DFT results

We ran r2SCAN+SOC on orthorhombic Ta3HfSi2 in Fmm2, #42 (remark: doubtful: it includes the strain energy of another functional's geometry) and found that its formation enthalpy is -0.7 eV/atom.
We ran DFT-LDA on monoclinic TaHf2Te6 in C2/m, #12 (remark: doubtful: it includes the strain energy of another functional's geometry) and found that its formation enthalpy is -0.6 eV/atom.
When monoclinic In2AlPdRhPtZr3 in Pm, #6 is calculated with MACE-MPA-0 (machine-learned potential), the formation enthalpy is -0.8 eV/atom.
When orthorhombic Ru2WNbTa2 in Cmmm, #65 is calculated with WC (remark: doubtful: it includes the strain energy of another functional's geometry), the formation enthalpy is -0.3 eV/atom.